DFT results

With r²SCAN, we obtain for monoclinic BaO5Ti2 (C2, No. 5) a spontaneous polarisation of 14.2 μC/cm², a switching barrier upper bound of 2.6 meV/atom, a polar well depth upper bound of 2.6 meV/atom, an ideal switching field upper bound of 3.6 MV/cm and a non-polar reference's energy above the crystal of 2.6 meV/atom.
With r²SCAN, we obtain for tetragonal B2Cu2O6Sr (I-42m, No. 121) a spontaneous polarisation of 0.0 μC/cm².
Calculations on SrLaTa2O3N3 (P1) with r²SCAN yield a spontaneous polarisation of 47.9 μC/cm², a switching barrier upper bound of 8.2 meV/atom, a polar well depth upper bound of 8.2 meV/atom, an ideal switching field upper bound of 3.2 MV/cm and a non-polar reference's energy above the crystal of 8.2 meV/atom.
With r²SCAN, we obtain for rhombohedral Nb2O6Sn (R3, No. 146) a spontaneous polarisation of 10.9 μC/cm², a switching barrier upper bound of 5.9 meV/atom, a polar well depth upper bound of 5.9 meV/atom, an ideal switching field upper bound of 9.6 MV/cm and a non-polar reference's energy above the crystal of 5.9 meV/atom.
Calculations on orthorhombic ordered Ga0.25Al0.75N (Pmn21, No. 31) with r²SCAN yield a spontaneous polarisation of 135 μC/cm², a switching barrier upper bound of 169 meV/atom, a polar well depth upper bound of 169 meV/atom, an ideal switching field upper bound of 41.4 MV/cm and a non-polar reference's energy above the crystal of 169 meV/atom.
Calculations on tetragonal BaTiO3 (P4mm) with r²SCAN yield a spontaneous polarisation of 40.0 μC/cm², a switching barrier upper bound of 6.7 meV/atom, a polar well depth upper bound of 6.7 meV/atom, an ideal switching field upper bound of 3.2 MV/cm and a non-polar reference's energy above the crystal of 6.7 meV/atom. As measured, it has a spontaneous polarisation of 26 μC/cm².
With r2SCAN+rVV10, we obtain for 4H-Se2Sn a spontaneous polarisation of 0.0 μC/cm², a switching barrier upper bound of 6.9 meV/atom, a polar well depth upper bound of 6.9 meV/atom and a non-polar reference's energy above the crystal of 6.9 meV/atom.
With r2SCAN+rVV10, we obtain for LaAuS2 (Pc) a spontaneous polarisation of 3.5 μC/cm², a switching barrier upper bound of 0.4 meV/atom, a polar well depth upper bound of 0.4 meV/atom, an ideal switching field upper bound of 1.0 MV/cm and a non-polar reference's energy above the crystal of 0.4 meV/atom.
With r²SCAN, we obtain for orthorhombic ordered Mg0.5Zn0.5S (Pmn21, No. 31) a spontaneous polarisation of 58.8 μC/cm², a switching barrier upper bound of 108 meV/atom, a polar well depth upper bound of 108 meV/atom, an ideal switching field upper bound of 27.5 MV/cm and a non-polar reference's energy above the crystal of 108 meV/atom.
With r²SCAN, we obtain for brownmillerite Ba2In2O5 a spontaneous polarisation of 27.5 μC/cm², a switching barrier upper bound of 68.5 meV/atom, a polar well depth upper bound of 68.5 meV/atom, an ideal switching field upper bound of 36.7 MV/cm and a non-polar reference's energy above the crystal of 68.5 meV/atom.
With r²SCAN, we obtain for orthorhombic O6SSr3 (Cmc21, No. 36) a spontaneous polarisation of 0.6 μC/cm², a switching barrier upper bound of 2.5 meV/atom, a polar well depth upper bound of 0.9 meV/atom and a non-polar reference's energy above the crystal of 0.9 meV/atom.
Calculations on orthorhombic AgBiOS (Pcca, No. 54) with r²SCAN yield a spontaneous polarisation of 0.0 μC/cm².
Calculations on GaSe2 (Pm) with r2SCAN+rVV10 yield a spontaneous polarisation of 12.4 μC/cm², a switching barrier upper bound of 38.9 meV/atom, a polar well depth upper bound of -6.4 meV/atom, an ideal switching field upper bound of 67.0 MV/cm and a non-polar reference's energy above the crystal of -6.4 meV/atom.
With r²SCAN, we obtain for monoclinic Ca11Fe2N10 (Cm, No. 8) a spontaneous polarisation of 20.3 μC/cm², a switching barrier upper bound of 28.4 meV/atom, a polar well depth upper bound of 28.4 meV/atom, an ideal switching field upper bound of 20.2 MV/cm and a non-polar reference's energy above the crystal of 28.4 meV/atom.
With r2SCAN+rVV10, we obtain for tetragonal As2Ba4O (I4mm, No. 107) a spontaneous polarisation of 9.5 μC/cm², a switching barrier upper bound of 3.1 meV/atom, a polar well depth upper bound of 3.1 meV/atom, an ideal switching field upper bound of 2.4 MV/cm and a non-polar reference's energy above the crystal of 3.1 meV/atom.
With r²SCAN, we obtain for rhombohedral Ca3La4O9 (R3, No. 146) a spontaneous polarisation of 19.0 μC/cm², a switching barrier upper bound of 8.1 meV/atom, a polar well depth upper bound of 8.1 meV/atom, an ideal switching field upper bound of 6.0 MV/cm and a non-polar reference's energy above the crystal of 8.1 meV/atom.
With r²SCAN, we obtain for monoclinic O6Sb2W (P21, No. 4) a spontaneous polarisation of 25.4 μC/cm², a switching barrier upper bound of 10.9 meV/atom, a polar well depth upper bound of 10.9 meV/atom, an ideal switching field upper bound of 7.6 MV/cm and a non-polar reference's energy above the crystal of 10.9 meV/atom.
With r2SCAN+U, we obtain for orthorhombic Co2Mn3O8 (Pmn21, No. 31) a spontaneous polarisation of 14.7 μC/cm² and a switching barrier upper bound of 19.8 meV/atom.
Calculations on low-temperature 2H-BaMnO3 with r2SCAN+U yield a spontaneous polarisation of 2.9 μC/cm², a switching barrier upper bound of 0.1 meV/atom, a polar well depth upper bound of 0.1 meV/atom and a non-polar reference's energy above the crystal of 0.1 meV/atom.
With r2SCAN+rVV10, we obtain for SrGe3Se4 (Pm) a spontaneous polarisation of 61.7 μC/cm², a switching barrier upper bound of 58.5 meV/atom, a polar well depth upper bound of 58.5 meV/atom, an ideal switching field upper bound of 18.3 MV/cm and a non-polar reference's energy above the crystal of 58.5 meV/atom.
With r2SCAN+rVV10, we obtain for gamma-In2Se3 a spontaneous polarisation of 20.4 μC/cm², a switching barrier upper bound of 10.7 meV/atom, a polar well depth upper bound of 10.7 meV/atom, an ideal switching field upper bound of 4.6 MV/cm and a non-polar reference's energy above the crystal of 10.7 meV/atom.
With r²SCAN, we obtain for monoclinic InO9P3 (Cc, No. 9) a spontaneous polarisation of 2.1 μC/cm², a switching barrier upper bound of 8.7 meV/atom, a polar well depth upper bound of 8.7 meV/atom, an ideal switching field upper bound of 77.7 MV/cm and a non-polar reference's energy above the crystal of 8.7 meV/atom.
Calculations on orthorhombic Ba2O9SrTi3 (Cmm2, No. 35) with r²SCAN yield a spontaneous polarisation of 34.7 μC/cm², a switching barrier upper bound of 3.1 meV/atom, a polar well depth upper bound of 3.1 meV/atom, an ideal switching field upper bound of 1.7 MV/cm and a non-polar reference's energy above the crystal of 3.1 meV/atom.
Calculations on monoclinic C2H8BiGeNS4 (P21, No. 4) with r2SCAN+rVV10 yield a spontaneous polarisation of 21.3 μC/cm², a switching barrier upper bound of 4.6 meV/atom, a polar well depth upper bound of 4.6 meV/atom, an ideal switching field upper bound of 6.2 MV/cm and a non-polar reference's energy above the crystal of 4.6 meV/atom.